ordered PbS$_{0.375}$Se$_{0.625}$ in Pm, -1.6% biaxial strain in the (001) plane
functional: mBJ
remark: doubtful
electron effective mass: 0.22 m_e

Cs$_2$CdPbBr$_6$ (cesium cadmium lead bromide) in Fm$\bar{3}$m, -1% biaxial strain in the (001) plane
functional: PBE+D3(BJ)
electron effective mass: 0.26 m_e